Computed values

Crystal	Space group	System	Functional	Remark	Formation energy [eV]
AgGaBr₂I₂	P1	neutral Ag-on-I antisite (AgI) (site 2 of 2), 30-site supercell, all Δμ = 0 relative to the elemental phases	DFT-LDA	doubtful: it includes the strain energy of another functional's geometry	2.85
Zr₁₀NiSnSb₄	C2	neutral Ni-on-Zr antisite (NiZr) (6-fold site), 32-site supercell, all Δμ = 0 relative to the elemental phases	r2SCAN+rVV10	-	1.53
LaYSc₂O₆	Pmn2₁	neutral La vacancy defect (VLa), 40-site supercell, all Δμ = 0 relative to the elemental phases	HSE06 hybrid DFT	-	13.29
Al4NPAs2	Pmm2	neutral As vacancy, 32-atom cell, from the pure elements	r2SCAN meta-GGA	-	3.07
SrAcFeO4	I4mm	neutral Fe vacancy, 35-atom cell, from the pure elements	DFT (PBEsol)	doubtful	1.59
ordered Ga₀.₁₂₅Al₀.₈₇₅P	P4̄2m	neutral Al vacancy defect (VAl) (site 3 of 4), 64-site supercell, all Δμ = 0 relative to the elemental phases	r2SCAN meta-GGA	-	5.44
Zr₄TiZn	Cmmm	neutral Ti-on-Zn antisite (TiZn), 36-site supercell, all Δμ = 0 relative to the elemental phases	r2SCAN meta-GGA	-	0.60
Sc₆WSb₂	P31m	neutral Sc vacancy defect (VSc) (11-fold site), 27-site supercell, all Δμ = 0 relative to the elemental phases	AM05	doubtful: it includes the strain energy of another functional's geometry	2.87
Pd5In	R32	neutral B interstitial, 24-atom cell, Pd-rich	MS-PBEl	doubtful: it includes the strain energy of another functional's geometry	-0.23
In5GaAs3Sb3	P3m1	neutral In vacancy (site 1 of 5), 36-atom cell, from the pure elements	optPBE-vdW	doubtful: it includes the strain energy of another functional's geometry	0.77
Fe3PtNi4	Pmmm	neutral Ni-on-Fe antisite (site 3 of 3), 32-atom cell, from the pure elements	DFT (PBEsol)	-	-0.06
Zr₄PtAg	P4/mmm	neutral Zr-on-Ag antisite (ZrAg), 24-site supercell, all Δμ = 0 relative to the elemental phases	MACE-MPA-0 (machine-learned potential)	-	0.69
ordered Li₂MgSi₀.₅Ge₀.₅	Cmm2	neutral interstitial F (Fᵢ), 32-site supercell, all Δμ = 0 relative to the elemental phases	HSE06 hybrid DFT	doubtful: it includes the strain energy of another functional's geometry	-3.51
InGa₄Al₂P₇	R3m	neutral Ga-on-P antisite (GaP) (site 4 of 7), 42-site supercell, all Δμ = 0 relative to the elemental phases	N12	doubtful: it includes the strain energy of another functional's geometry	3.02
Mg₄La₃Sc	P4/mmm	neutral La vacancy defect (VLa) (next to 6 La and 8 Mg), 32-site supercell, all Δμ = 0 relative to the elemental phases	DFT (PBEsol)	-	1.62
TiNb₁₄Al	P4/mmm	neutral Nb vacancy defect (VNb) (site 4 of 5), 32-site supercell, all Δμ = 0 relative to the elemental phases	HSE06 hybrid DFT	doubtful: it includes the strain energy of another functional's geometry	2.04
Hf₅VC₂N₄	P3m1	neutral C self-interstitial (Cᵢ), 48-site supercell, all Δμ = 0 relative to the elemental phases	r2SCAN+rVV10	-	3.56
Pt₅TlP	P4/mmm	neutral Tl-on-P antisite (TlP), 28-site supercell, all Δμ = 0 relative to the elemental phases	r2SCAN meta-GGA	-	3.31
In4Se3S	Imm2	neutral In interstitial, 32-atom cell, from the pure elements	r2SCAN+rVV10	doubtful: the cells may differ in a second way, such as a distortion that only some of them made, so their differences needn't come from the stated change	1.78
AgFeI₄	I4̄	neutral Ag vacancy defect (VAg), 30-site supercell, all Δμ = 0 relative to the elemental phases	HSE06 hybrid DFT	not the ground state; doubtful: it includes the strain energy of another functional's geometry	1.54
Ca₂MgPt₄Ge₃	C222	neutral Pt vacancy defect (VPt) (site 2 of 3), 30-site supercell, all Δμ = 0 relative to the elemental phases	r2SCAN meta-GGA	-	1.29
4H-GeC	-	neutral Ge vacancy defect (VGe) (site 2 of 2), 32-atom host supercell, C-rich regime	SevenNet-l3i5 (machine-learned potential)	-	6.34
Cd₂GeSe₄	I4̄	neutral interstitial O (Oᵢ), 35-site supercell, all Δμ = 0 relative to the elemental phases	r2SCAN meta-GGA	-	-0.48
CaCu₆As₂	P4/mmm	neutral interstitial B (Bᵢ), 36-site supercell, all Δμ = 0 relative to the elemental phases	BEEF-vdW	doubtful: it includes the strain energy of another functional's geometry	2.01
YAl₄Sn	F4̄3m	neutral Sn vacancy defect (VSn), 48-site supercell, all Δμ = 0 relative to the elemental phases	optB88-vdW	doubtful: it includes the strain energy of another functional's geometry	0.65
ScTiCu₄In₂	P4/mmm	neutral In vacancy defect (VIn) (site 1 of 2), 32-site supercell, all Δμ = 0 relative to the elemental phases	r2SCAN meta-GGA	-	2.32
Na₂BeGeSe₄	I4̄	neutral Na vacancy defect (VNa) (site 2 of 2), 32-site supercell, all Δμ = 0 relative to the elemental phases	r2SCAN meta-GGA	-	3.33
TaW2Mo4	I4mm	neutral Ta-on-W antisite (8-fold site), 35-atom cell, from the pure elements	AM05	doubtful: it includes the strain energy of another functional's geometry	-0.56
ordered In₀.₈₇₅Al₀.₁₂₅As	I4̄m2	neutral As-on-In antisite (AsIn) (site 3 of 3), 32-site supercell, all Δμ = 0 relative to the elemental phases	PBEsol+D3	doubtful: it includes the strain energy of another functional's geometry	1.57
Sc₂IrCo	P4/mmm	neutral Sc vacancy defect (VSc), 32-site supercell, all Δμ = 0 relative to the elemental phases	DFT (PBEsol)	-	4.20
Hf3Fe8Ga	Cm	neutral Fe vacancy (site 3 of 4), 36-atom cell, from the pure elements	SevenNet-l3i5 (machine-learned potential)	-	1.93
SrCuGaSi₂	I4̄m2	neutral Cu-on-Si antisite (CuSi), 25-site supercell, all Δμ = 0 relative to the elemental phases	r2SCAN+D4	-	0.00